First-principles data

- HfPdSn (110) [F-43m] on top of YPO4 (100) [I41/amd]: r²SCAN+rVV10 work of separation 1.62 J/m², shortest distance across 2.09 Å, interface dipole 0.58 eV
- VIr3 (110) [Pm-3m] on top of ScVO4 (101) [I41/amd]: r²SCAN+rVV10 (remark: this method failed a lab check: work of separation) work of separation 1.74 J/m²
- InGaO3 (0001) [P63/mmc] on top of Ag2MoO4 (111) [Fd-3m]: r²SCAN+rVV10 work of separation 1.27 J/m², shortest distance across 1.88 Å, interface dipole -0.44 eV
- Pnma Sb2Se3(100) on Pbcn CaB2O4(001): r²SCAN+rVV10 work of separation 0.23 J/m², shortest distance across 2.79 Å, interface dipole 0.15 eV